* Li2CaOTe (space group No. 123): r2SCAN meta-GGA harmonic mean of the directional hole effective masses 0.627 mₑ
* Zr3Au3Cu2 (space group No. 189): PET-OMAD-S (machine-learned potential) (remark: without LO-TO splitting) ω_max(Γ) 234 cm-1